{"formula": "La2Zn5Al3", "sg": "P-4m2", "xc": "r2SCAN", "volume [Å³/atom]": 19.9}
{"formula": "ZnSnCl6", "sg": "R-3", "xc": "r2SCAN", "elastic constant C33 [GPa]": 77.60, "elastic constant C44 [GPa]": 21.34, "Poisson's ratio (Hill average)": 0.256, "longitudinal speed of sound in a polycrystal [km/s]": 4.048, "transverse speed of sound in a polycrystal [km/s]": 2.320, "elastic Debye temperature [K]": 269.4}